Calculated properties

At the DFT (r2SCAN) level, the Ta_Hf defect in D023 hafnium trialuminide (substituted fraction x = 1/10) shows a cell parameter a of 3.967 Å, a lattice parameter c of 17.00 Å, a doped-site bond distance d_avg, averaged over the 12 nearest neighbours of 2.851 Å and a ΔV/V (per-atom volumes) of -0.748 %.
According to PBE+D3(BJ), the F_O defect (site 1 of 3) in SeO₂ (selenium(IV) oxide) (Pmc2₁) (substituted fraction x = 1/16) has a cell parameter a of 5.284 Å, a unit-cell parameter b of 4.634 Å, a lattice parameter c of 7.347 Å, a mean nearest-neighbor distance dNN of the dopant site of 1.881 Å and a ΔV/V (per-atom volumes) of 1.628 %.